DFT results

compound	case	theory	result
monoclinic P21/c ZrO2 with 18.8% cation-site Ho doping and 4.69% of O sites vacant for charge compensation	fully relaxed, single Zr26Ho6O61 SQS	r2SCAN+rVV10	effective coordination of Ho atoms 6.6; mean interatomic distance from Ho to its bonded neighbors 2.280 Å; effective coordination of Zr atoms 6.4; mean interatomic distance from Zr to its bonded neighbors 2.131 Å; effective coordination of O atoms 3.3; mean interatomic distance from O to its bonded neighbors 2.151 Å
non-polar orthorhombic (Pbcn) HfO2 with Ho on 6.25% of the cation sites and compensating vacancies on 1.56% of the O sites	stress-free, one quasi-random Hf30Ho2O63 cell	r2SCAN+rVV10	effective coordination of Ho atoms 5.4; mean interatomic distance from Ho to its bonded neighbors 2.228 Å; effective coordination of Hf atoms 5.7; mean interatomic distance from Hf to its bonded neighbors 2.078 Å; effective coordination of O atoms 2.9; mean interatomic distance from O to its bonded neighbors 2.084 Å